At the r2SCAN level, Ti on Ga's site in zinc-blende GaAs (space group F-43m) (net spin 0 μB at charge +1 and 1 μB at charge 0) shows a generalised configuration coordinate offset ΔQ between the +1 and 0 charge states of 1.30 amu^½ Å and a maximum displacement of any atom between the q = +1 and q = 0 geometries of 0.04 Å.

At the HSE06 level, the point defect Re_Si in beta-Si3N4 (space group P6_3/m, No. 176) (total spin moment of 1 μB in the +2 charge state and 2 μB in the +1 charge state) shows a generalised configuration coordinate offset ΔQ between the +2 and +1 charge states of 2.10 amu^½ Å and a maximum displacement of any atom between the q = +2 and q = +1 geometries of 0.13 Å.

At the HSE06 level, the point defect Ge_N in Ga1 N1 (total spin moment of 2 μB in the +3 charge state and 3 μB in the +2 charge state) (remark: one charge is never the lowest (negative U); the same atoms are lower as another defect; the spin is unsure) shows a generalised configuration coordinate offset ΔQ between the +3 and +2 charge states of 8.03 amu^½ Å and a maximum displacement of any atom between the q = +3 and q = +2 geometries of 0.68 Å.

At the HISS level, the point defect Co_Si in zincblende Si0.5Ge0.5 (ordered-alloy cell, N↑ − N↓ equivalent to 1 μB with defect charge 0 and 2 μB with defect charge -1) (remark: may be a broken-symmetry spin state) shows a generalised configuration coordinate offset ΔQ between the 0 and -1 charge states of 1.64 amu^½ Å and a maximum displacement of any atom between the q = 0 and q = -1 geometries of 0.08 Å.